DFT results

DD-r²SCAN predicts that a F interstitial defect neighboring a C interstitial in 4H-SiC (charge-state-specific ground-state geometry) (remark: not checked against measurements) has a ΔV_rel (q = -3, EF = EV) of 20.5 Å3, an Ω_rel for q = -3 with EF at the conduction-band minimum of 19.1 Å3, a formation energy shift per percent of tensile biaxial (001) strain, q = -3, at EF = EV of -496 meV/%, a dE_f/dε for uniaxial stress ∥ [100] (ε > 0 in tension, q = -3, EF = E_VBM, min. over orientations) of -283 meV/% and an upper limit over orientations of the formation energy vs. tensile strain slope, uniaxial stress along [100], charge -3, Fermi energy at the valence band edge of -28 meV/%. rev-vdW-DF2 gives MoO2F2(a) → MoOF2(a) + O(a) on the Mo(110) surface with a preadsorbed silicon density of 10.7 atoms/nm² (1.12 nm² surface supercell) (remark: the barrier may be too high, as the path starts above the reactants' lowest state) a Mo–O distance in the transition state, breaking bond of 2.70 Å, a magnitude of the TS imaginary frequency with the slab atoms held fixed of 44 cm^-1, a Bader charge on the adsorbate in the transition state (net) of -2.20 e and a ZPE(TS) − ZPE(reactant state) of -0.04 eV. r²SCAN on r²SCAN+rVV10 geometries predicts that a C atom (bonded to 3 H and N; C-N 1.45 Å; one of 9 alike) of intact adsorbed Ta(NMe2)5 on surface-hydroxylated m-ZrO2(-111) (4.5 OH_br/nm²) (0.75 nm⁻² coverage) (remark: at best metastable, as a reacted form is lower; a bond of the surface opens) has a Q_Bader of C (ground state) of 0.35 e, a Bader charge of C with the core hole (hole charge included) of -0.75 e, a Bader electron gain ΔN of the adsorbate in response to core ionization (overestimates the transferred charge) of 0.08 and a highest minus lowest initial-state C 1s core-level shift (CLS) among like atoms of 0.50 eV. ωB97M-V/C-PCM//B3LYP-D4 gives breaking of the Ga–N bond in the GaN model compound Ga(OH)2(H2O)-NHGa(OH)2(H2O) by ethanoic acid under aqueous conditions (3 additional explicit waters, etchant concentration 1 mol/L, via initial coordination of the entering group to the metal) (remark: this method missed its lab check; the metal has fewer neighbors than in many solids, so may react far more easily than its film; the metal may hold too few waters; ωB97M-V's barriers on metals are below measured ones; forms with a further bridge, which can be much lower, were left out) a ΔG‡(25 °C, largest rise from reactants or any earlier minimum) of 54.2 kJ mol⁻¹ and a log10 k (Eyring, per bond, k in s⁻¹, 25 °C, 1 M etchant) of 3.3. r²SCAN+rVV10 gives the reaction Si-N + HCl → Si-Cl + H-N of one molecule with one Si-N bond in a-Si2N2O (at one 1.87 Å bond picked for a low product, with the attacked Si bonded to 1 O and 3 N, and the leaving N to 3 Si at angles of 89° and 153° to the bond, with the molecule beside it, before it reacts) (remark: a learned potential made the glass) a distance of the departing nitrogen atom from the attacked silicon atom of 1.88 Å, a distance between the attacked Si and the Cl of the molecule of 3.72 Å, a separation of the migrating hydrogen from the molecule-derived chlorine of 1.29 Å and a distance between the leaving-group nitrogen and the transferring hydrogen of 3.75 Å. HSE06 gives an Ir-on-Al substitution in corundum (Al2O3) (charge -3, spin 1/2, about C1 symmetry, nucleus: O with 4 Al at 1.79 to 2.08 Å, 2.84 Å from the atom with the most spin) (remark: this charge is never the stable one) a ¹⁷O A-tensor eigenvalue of smallest magnitude of -6.10 MHz, an intermediate-magnitude principal value of the ¹⁷O hyperfine tensor of -6.35 MHz, a largest-magnitude principal value of the ¹⁷O hyperfine tensor of -12.7 MHz and a core correction A1c to the ¹⁷O Fermi-contact hyperfine coupling of 1.16 MHz. LAK on r²SCAN geometries predicts that an O atom (bonded to 2 Ga and 1 Zn; 2.88 Å from the defect) at interstitial H (charge -1; as H on metal; nearest metals Zn at 1.7 Å, Zn at 1.7 Å, Ga at 2.5 Å, Ga at 3.1 Å and Ga at 3.3 Å) in amorphous GaZnO_x (Ga/Zn = 2/1) (remark: such values missed their lab check; a learned potential made the glass; usually not the lowest form at this charge; includes a lasting rearrangement of the glass; the sign means little, as η is near 1) has a ¹⁷O C_Q of 6.08 MHz. r²SCAN gives an O atom (bonded to 2 Ga and 1 Zn; 2.92 Å from the defect) at interstitial H (charge -1; as H on metal; nearest metals Ga at 1.5 Å, Ga at 2.6 Å, Ga at 2.8 Å, Ga at 3.4 Å and Zn at 3.4 Å) in amorphous InGaZnO_x (In/Ga/Zn molar ratio 1/2/1) (remark: such values missed their lab check; a learned potential made the glass; usually not the lowest form at this charge; includes a lasting rearrangement of the glass) a ¹⁷O C_Q of -5.43 MHz and a η (EFG) of 0.65. rev-vdW-DF2 predicts that CH3OH* → CH3O* + H* on Ru(0001) precovered with 2.9 tmm nm⁻² (1.02 nm² cell, tmm: trimethylenemethane) (remark: not checked against measurements) has a reaction energy with each species adsorbed separately of -0.51 eV. LAK with a full core hole on r²SCAN geometries gives an O atom (neighbours Ga at 1.88 Å (which has 4 O), Ga at 1.92 Å (5 O), Ga at 1.92 Å (5 O)) in amorphous InGaO_x (In/Ga = 1/5) (pristine, quenched model 4, 1 eV broadening, energies calibrated against the measured ZnO peak) (remark: not checked against measurements; a learned potential made the glass) an O K-edge absorption cross section at the 1st of 3 peaks of 1.17 Mb, a cross section at the 2nd of 3 maxima in the O K-edge NEXAFS of 0.83 Mb and a photoabsorption cross-section σ at the 3rd of 3 O K-edge peaks of 0.76 Mb. RPBE gives a single Au adatom on Ta(110) under 3% of biaxial tension (remark: the same calculation in r2SCAN+rVV10 missed its lab check on metal adatoms) an adatom adsorption energy, E_ads = E(slab+atom) − E(slab) − E(atom) of -3.679 eV. LAK on r²SCAN geometries predicts that an O atom (bonded to 2 Ga and 1 Zn; 2.92 Å from the defect) at an O vacancy (charge +2; the missing O was bonded to 1 In, 1 Ga and 2 Zn; nearest metals Zn at 2.2 Å, Zn at 2.4 Å, Ga at 2.5 Å, In at 2.6 Å and Ga at 3.5 Å) in amorphous InGaZnO4 (remark: such values missed their lab check; a learned potential made the glass) has a ¹⁷O C_Q of 5.34 MHz. HSE06 on r²SCAN geometries predicts that a Ga atom (bonded to 4 O; 3.04 Å from the defect) (the lower in coupling of 2 such) at an O vacancy holding two H (charge 0; as two H on metals; the missing O was bonded to 3 Ga; nearest metals Ga at 1.8 Å, Ga at 2.1 Å, Ga at 2.2 Å, Ga at 3.1 Å and Zn at 3.4 Å) in amorphous GaZnO_x (Ga/Zn = 5/1) (remark: such values missed their lab check; a learned potential made the glass; the sign means little, as η is near 1) has a ⁷¹Ga quadrupolar coupling constant C_Q of 10.3 MHz. PBEsol at r²SCAN's lattice gives an O interstitial neighboring a Ti-on-In substitution in bixbyite In2O3 (space group Ia-3, No. 206) (charge -1, C1 symmetry, local vibrational mode: the 2nd highest of 4, mostly of atoms other than the defect's O) (remark: its lab check passed, but had no case like this) a harmonic frequency ω of 686 cm^-1. HSE06 on r²SCAN geometries predicts that an O atom (bonded to 2 In and 2 Zn; 3.86 Å from the defect) at an O vacancy with one H 3.8 Å away (charge -1; as H on metal; the missing O was bonded to 3 In and 1 Zn; the metals nearest to the vacant site are Zn at 1.8 Å, In at 1.8 Å, In at 2.2 Å, Zn at 2.9 Å and In at 3.2 Å) in amorphous InZnO_x (In/Zn = 2/1) (remark: such values missed their lab check; a learned potential made the glass; it may ionize in a larger cell; metals trap two of the electrons, and in HSE06 such forms are almost never as stable as charge +1) has a ¹⁷O C_Q of 2.36 MHz. B3LYP-D4/C-PCM predicts that the second transition state in the aqueous cleavage of the Si-O bond of Si(OH)3-OGa(OH)2(H2O) (a cluster model of a silicate of Ga) by HF with H3O⁺ (3 further explicit waters, etchant at 1 mol/L, its parts already together, associative path; at this point: 2 H transfers) has an imag. freq. (abs. value) of 432 cm^-1.